Computed values

Q: What does RPBE//rev-vdW-DF2 give for the surface reaction CH3CH2OH* → CH3CHOH* + H* over Rh(111) in the presence of 1.9 adsorbed acac groups per nm² (1.57 nm² cell, acac: acetylacetonate) (remark: not checked against measurements)?
A: The reaction energy with each species adsorbed separately is 0.50 eV.

Task: estimate the r²SCAN+rVV10 on rev-vdW-DF2 geometries result for an ordered monolayer of the thiol C10H5F17S (R-SH → RS* + ½ H2, R = 1H,1H,2H,2H-perfluorodecyl) on clean Pd(111) single-crystal surface (packing density 3.05 molecules/nm², 1 per supercell) (remark: this kind of calculation missed its lab check; r2SCAN+rVV10's magnetism here may be an artefact; such changes were mostly too negative).
Answer: work function shift ΔΦ on coating 0.12 eV

Q: What does DD-r²SCAN give for Pb on Zn's site in wurtzite ZnO (P63mc) (net spin 1 μB at charge +1 and 0 μB at charge 0) (remark: such barriers missed their lab check, and real ones can be far lower)?
A: The classical electron capture barrier at charge +1 from the configuration coordinate diagram is 0.20 eV, the Marcus barrier for conduction-band electron capture by the +1 charge state is 0.14 eV, the classical h⁺ capture barrier (CCD curve crossing, q_initial = 0) is 0.40 eV and the hole capture barrier from Marcus theory (initial charge state 0) is 0.37 eV.

Task: estimate the RPBE on r²SCAN geometries result for a Pd_Ni center in Ni3Si (Pm-3m) (Δμi ≤ 0 and vacancy E_f ≥ 0 as the only bounds on the rich limits, no limits from other compounds) (remark: not checked against measurements).
Answer: solution energy of Pd under Ni-rich conditions, relative to bulk Pd 0.39 eV and solution energy of Pd under Si-rich conditions, relative to bulk Pd -0.18 eV

Q: What does r2SCAN give for (111) cleavage through a layer of substitutional Hf on Ir sites in Ir (Fm-3m) (Hf coverage 3.91 atoms nm⁻² or 1 per 4 primitive 1×1 cells, no net cell charge, cleavage through a 2.22 Å interlayer gap)?
A: The traction at a rigid opening displacement of 0.25 Å is 35.0 GPa, the traction at a rigid opening displacement of 0.45 Å is 41.0 GPa, the traction at a rigid opening displacement of 0.65 Å is 38.5 GPa, the traction at a rigid opening displacement of 0.9 Å is 31.1 GPa, the traction at a rigid opening displacement of 1.4 Å is 16.5 GPa and the traction at a rigid opening displacement of 2.2 Å is 4.82 GPa.

Task: estimate the optB88-vdW//rev-vdW-DF2 result for the surface reaction CH3NHCH2_ads → CH3NHCH_ads + H_ads on CoSi2(110), Co/Si termination (remark: not checked against measurements).
Answer: reaction energy with each species adsorbed separately 0.44 eV

Q: What does r2SCAN give for an O vacancy near the interface of the (001) face of monoclinic HfO2 on amorphous SiO2 (6.0 Å into the amorphous SiO2 from interface 1, total charge 0, reaction: Si-Si + HCl → Si-Cl + H-Si) (remark: one path at one site in one model; the reactants have a lower arrangement; not checked against measurements)?
A: The forward barrier height is 1.18 eV and the reaction energy, ΔE is -0.73 eV.

Task: estimate the HSE06 result for Y_Al-V_O in α-Al2O3 (lowest-energy configuration for each charge state) (remark: not checked against measurements).
Answer: algebraically smallest eigenvalue of Pij, the elastic dipole tensor, in the +2 charge state with EF at the valence-band edge (positive if the crystal expands) 9.3 eV, intermediate principal value of the force dipole tensor (elastic dipole, positive for dilation of the crystal) in the +2 charge state, EF at the valence band top 13.7 eV and maximum eigenvalue of the elastic dipole tensor Pij for q = +2 and EF = E_VBM (positive = expansive) 35.5 eV

Q: What does HSE06 ΔSCF give for a Si atom (bonded to 2 O at 1.64 Å, 1 C at 2.01 Å and 1 Si at 2.48 Å; 1.6 Å from the defect's centre; 1.3 Å into the amorphous SiO2 from the interface) at an O vacancy (charge 0; 1.7 Å into the amorphous SiO2 from the interface) in a stack of SiO2-covered 4H-SiC(11-20) (remark: atoms' shifts narrowly missed their lab check; one small model of the interface; the frozen core made Si's shifts 12% too large in test molecules)?
A: The EB(Si 2p, with defect) − EB(Si 2p, same atom without defect) is -0.78 eV.

Q: What does r²SCAN+rVV10 give for a single tungsten adatom on Cu(111) whose surface layer is a quarter Au (remark: not checked against measurements; the added element's arrangement is assumed)?
A: The activation energy for adatom hopping along the easiest direction is 0.201 eV and the surface exchange barrier is 0.752 eV.

Q: What does HSE06 ΔSCF on r²SCAN+rVV10 geometries give for a Cl atom (bonded to Cl) of intact adsorbed Cl2 on clean monoclinic ZrO2(-111) surface (at a coverage of 0.75/nm²) (remark: not checked against measurements; at best metastable, as a reacted form is lower; less sure, as electrons probably drifted into a level that the hole pulls down)?
A: The chemical shift ΔEb of the chlorine 2p3/2 binding energy relative to chlorine bonded to chlorine in Cl2 vapour is -2.68 eV.

Task: estimate the HSE06 result for Cl interstitial in an amorphous Ga-Zn mixed oxide (Ga:Zn = 1:2 by moles of metal) (for EF at the CB minimum and ½Cl2 as the reservoir, at the position where Cl settles at charge -1 as chloride, with bond distances to Zn of 2.35, 2.42 and 2.55 Å) (remark: a learned potential made the glass; not checked against measurements; one site in one model).
Answer: E^f (q = -1) -1.77 eV

Task: estimate the r²SCAN molecular dynamics result for the recoil ejection of SiCl from the surface of Cl/Si0.5Ge0.5(100)-(2×1) at a coverage of 1 Cl per dimer atom (kick 25° from the outward normal at a random open azimuth to the group SiCl as a whole, which has 3 Si-Ge bonds to the surface and whose Si lies 2.03 Å below the highest atom, 1.22 nm² cell at 0 K, one trajectory after a recoil of 7.851 eV).
Answer: out-of-plane translational kinetic energy of the SiCl group at time 135.42 fs 1.05 eV, out-of-plane translational kinetic energy of the SiCl group at time 165.8 fs 0.82 eV, out-of-plane translational kinetic energy of the SiCl group at time 200.35 fs 0.67 eV and out-of-plane translational kinetic energy of the SiCl group at time 235.75 fs 0.61 eV

Task: estimate the r²SCAN+rVV10 result for the etch step (*N)3Si(NH2) + HCl(g) → (*N)2SiCl(NH2) + *NH (HCl breaking the Si-N back bond) on β-Si3N4(10-10) with 4.5 × 10¹⁴ NH2/cm² and 4.5 × 10¹⁴ NH/cm² (computational cell spanning 1.32 nm² in the surface plane) (remark: the saddle covers only a later part of the step; charges from the smooth valence density).
Answer: total Bader charge of the gas-derived atoms at the transition state -0.25 e

Task: estimate the r²SCAN+rVV10 result for pyridine adsorbed on GaN(10-10), with one F on each top Ga and one H on each top N (molecular adsorbate, areal density 1.01 nm⁻²).
Answer: Bader net charge on the adsorbed molecule or its fragments 0.08 e and vacuum-level change caused by the adsorbate -1.19 eV

Q: What does HSE06 give for Al on Si's site next to Te on Si's site in diamond cubic Si (Fd-3m) (charge 0, spin 1/2, about C3v symmetry, nucleus: Te with 3 Si at 2.62 Å and 1 Al at 2.69 Å, part of the defect, 2.62 Å from the atom with the most spin) (remark: the cell is far too small for this state; the isotropic part lacks core polarization; in a test radical the isotropic part was over 25% off the all-electron value)?
A: The principal component of the ¹²⁵Te A tensor smallest in absolute value is -2388 MHz, the ¹²⁵Te hyperfine tensor eigenvalue middle in magnitude is -2388 MHz and the ¹²⁵Te hyperfine coupling, principal component largest in absolute value is -2488 MHz.

Q: What does DD-r²SCAN give for a Bi_Ga center in GaAs (lowest-energy configuration for each charge state)?
A: The donor level (1+/0) above Ev is 0.74 eV, the shift per unit pressure of the (+1/0) defect level measured from the valence band edge, ET − EV is 11 meV/GPa and the pressure coefficient of the (+1/0) transition level relative to the conduction band, as depth below the CBM is 103 meV/GPa.

Task: estimate the ωB97M-V//ωB97X-D3(BJ) result for the gas-phase ligand exchange SiF4 + BCl3 → SiClF3 + BCl2F (remark: not checked against measurements).
Answer: singlet TS enthalpy relative to isolated reactants (T = 298 K) 106.1 kJ mol⁻¹

Q: What does r2SCAN give for Cd migration by the vacancy mechanism in Ni2Al3 (P-3m1) (starting from Cd on Ni's site and a vacancy of Ni, whose lowest pair has Cd moved to Al's site, rich limits set by the pure elements or spontaneous vacancies, ignoring other compounds) (remark: this method missed its lab check; an upper bound; diffusion in real samples may be far faster)?
A: The activation energy of diffusion with equilibrium vacancies, Ni-rich is 4.35 eV and the activation energy of diffusion with equilibrium vacancies, Al-rich is 2.75 eV.

Task: estimate the PW6B95-D3(BJ)//ωB97X-D3(BJ) result for the gas-phase reaction TaBr2Cl3 + HCl → TaBrCl4 + HBr (remark: the same calculation in ωB97M-V missed its lab check on activation energies).
Answer: singlet TS enthalpy relative to isolated reactants (T = 298 K) 12.3 kJ mol⁻¹

Q: What does r2SCAN give for one impact of a neutral 25 eV Ar atom on fluorinated monoclinic HfO2(-111), with 18.3 F per nm², after adding 6.1 HF per nm² (normal incidence, impact line 1.12 Å from a H atom 2.2 Å below the top and 0.58 Å from an O atom 2.9 Å below the top, slab at 0 K, at peak force on the projectile) (remark: not checked against measurements; one trajectory, not a mean)?
A: The E_pot relative to the resting slab plus the isolated projectile is 7.99 eV.

Q: What does r²SCAN+rVV10 give for the etch step (*Ge)GeF3 + H2O(g) → *GeH + GeF3(OH)(g) (H2O breaking the last Ge-Ge back bond) on Ge(111), with one H on each top Ge atom (1.25 nm² cell)?
A: The bond length d_Ge–H in the product for the bond formed in the reaction is 1.54 angstrom.

Q: What does HSE06 give for Se on N's site in Ta3N5 (Cmcm) (on the 8f site with 3 Ta neighbours at a mean 2.01 Å) (remark: this method missed its lab check)?
A: The transition level (3+/1+) above Ev is 1.06 eV and the transition level (3+/1+) below Ec is 1.21 eV.

Q: What does LAK on r²SCAN geometries give for an O atom (bonded to 3 In at 2.10 to 2.18 Å) in amorphous In-Ga-Zn oxide (In:Ga:Zn = 2:1:2) (defect-free, quenched sample 5) (remark: such values missed their lab check; a learned potential made the glass)?
A: The C_Q(¹⁷O) is 3.68 MHz.